DFT results

DSH gives PbMnWO6 (space group P312) a net magnetic moment μ of 0.33 μ_B/atom.